DFT results

According to ωB97M-V//ωB97X-D3(BJ), gaseous Co(NO) (name: nitrosylcobalt) (remark: a ground state's spin is unsure; spin-contaminated; lacks the spin-orbit correction) has a change in the cation's energy on relaxing from the neutral's geometry of -0.28 eV and a change in the anion's energy on relaxing from the neutral's geometry of -0.11 eV.

At the ωB97M-V//ωB97X-D3(BJ) level, gaseous TaCl3(OiPr)2 (name: trichlorodiisopropoxotantalum) shows a change in the cation's energy on relaxing from the neutral's geometry of -1.20 eV and a change in the anion's energy on relaxing from the neutral's geometry of -0.44 eV.

According to ωB97M-V//ωB97X-D3(BJ), gaseous CoCp(SMe2) (name: (cyclopentadienyl)(dimethyl sulfide)cobalt) has a change in the cation's energy on relaxing from the neutral's geometry of -0.10 eV.

At the ωB97M-V//ωB97X-D3(BJ) level, gaseous TaCl4(NiPr2) (name: tetrachloro(diisopropylamido)tantalum) (remark: the ion is at best metastable) shows a change in the cation's energy on relaxing from the neutral's geometry of -0.96 eV.

At the ωB97M-V//ωB97X-D3(BJ) level, gaseous Co(SiH3)(CO) (name: carbonyl(silyl)cobalt) (remark: spin-contaminated) shows a change in the cation's energy on relaxing from the neutral's geometry (the cation is rearranged) of -1.20 eV.

According to ωB97M-V//ωB97X-D3(BJ), gaseous Pt(CO)2(NMe3) (name: dicarbonyl(trimethylamine)platinum) has a change in the cation's energy on relaxing from the neutral's geometry of -1.05 eV.

According to ωB97M-V//ωB97X-D3(BJ), gaseous CrO2(OH)(OiPr) (name: hydroxo(isopropoxo)dioxochromium) (remark: the ion is at best metastable) has a change in the cation's energy on relaxing from the neutral's geometry of -0.73 eV.

According to ωB97M-V//ωB97X-D3(BJ), gaseous BMe3(thf) (name: trimethyl(tetrahydrofuran)boron) has a change in the cation's energy on relaxing from the neutral's geometry of -1.39 eV.